Computed values

| compound | symmetry | system | functional | result |
|---|---|---|---|---|
| InSrN | P4/nmm, tetragonal | (100) surface, d_slab = 7.7 Å | r²SCAN | surface energy per unit area 0.84 J/m² |
| MnMg2Cl6 | C2/m, monoclinic | two-dimensional structure, 2-layer | r²SCAN | harmonic average of the effective mass of holes over crystal directions 1.428 m₀; maximum local spin moment 4.562 Bohr magnetons |
| Sc4SbBi3 | P2/c | (010) surface, 8.3 Å film | TASK | calculated energy band gap 0.00 eV |
| In3Al2P3Sb2 | R3m | - | GGA-PBEsol | calculated energy band gap 0.00 eV |